DFT results

formula, case, method, remark, result
NH₂(ads) on Rh(111), in-plane cell area 1.01 nm², RPBE//rev-vdW-DF2, -, "average formation energy per adsorbate with respect to NH₃ and H₂ gases, 1.0 adsorbates/nm² 0.08 eV; average formation energy per adsorbate with respect to NH₃ and H₂ gases, 4.0 adsorbates/nm² 0.16 eV; average formation energy per adsorbate with respect to NH₃ and H₂ gases, 6.0 adsorbates/nm² 0.24 eV; average formation energy per adsorbate with respect to NH₃ and H₂ gases, 7.9 adsorbates/nm² 0.30 eV; average formation energy per adsorbate with respect to NH₃ and H₂ gases, 11.9 adsorbates/nm² 0.71 eV"
Si-terminated C49-TiSi₂(021) (unit cell with a < c < b) with an adsorbed layer of CH₃O, in-plane cell area 1.36 nm², optB88-vdW//rev-vdW-DF2, not checked against measurements; the surface itself rearranges, "ΔE_f per adsorbate at θ = 8.8 nm⁻² (ref. CH₄(g), H₂O(g), H₂(g)) -0.06 eV; ΔE_f per adsorbate at θ = 9.6 nm⁻² (ref. CH₄(g), H₂O(g), H₂(g)) 0.01 eV"